* first saddle point on the aqueous acid-hydrolysis path with H3O⁺ for In-P bond cleavage in the InP model cluster In(OH)2(H2O)-PH2, 1 further explicit water, etchant at 1 mol/L, hydrolysis; at this point: 2 H transfers: B3LYP-D4/C-PCM interatomic distance r(In-P) for the bond to the departing group 2.526 Å, imaginary frequency magnitude 1263 cm-1